First-principles data

When rubidium lead trichloride (RbPbCl3) (Pnma) (ion: Cl, by: vacancy, directions: 3) is calculated with PBEsol (on a learned potential's structures, which DFT didn't relax again where its forces were small, with any size correction from that potential's own relaxations), the 3D percolation barrier for vacancy-mediated Cl migration is 0.25 eV.
We ran r2SCAN+rVV10 (on a learned potential's structures, which DFT didn't relax again where its forces were small, with any size correction from that potential's own relaxations) on orthorhombic cesium lead chloride (Pnma) (ion: Cl, by: vacancy, directions: 3) and found that its 3D percolation barrier for vacancy-mediated Cl migration is 0.24 eV.
We ran r2SCAN+rVV10 (on a learned potential's structures, which DFT didn't relax again where its forces were small, with any size correction from that potential's own relaxations) on PbInCl3 (Pnma) (ion: Cl, by: vacancy, directions: 3) and found that its 3D percolation barrier for vacancy-mediated Cl migration is 0.19 eV.